Computed values

Compound & Case & Method & Remark & Largest change in d(Ir–C) from the free to the adsorbed molecule [Å] & Largest Δr(C–C) upon adsorption [Å] & Largest change in d(C–H) from the free to the adsorbed molecule [Å] \\
\hline
(1,3-cyclohexadiene)(methylcyclopentadienyl)iridium adsorbed on bare Ir(111) & molecular adsorption, coverage 0.98 nm⁻² & r2SCAN+rVV10 & partly dissociated, with a bond stretched by over 18% & 1.966 & 0.078 & 0.016 \\